Calculated properties

| Compound | Theory | Remark | Thermochemical threshold energy at 0 K [eV] |
|---|---|---|---|
| gas-phase ion-pair process e⁻ + TeH(NCO) → TeH⁺ + NCO⁻ + e⁻ | CCSD(T)//ωB97X-D3(BJ) | not checked against measurements | 7.84 |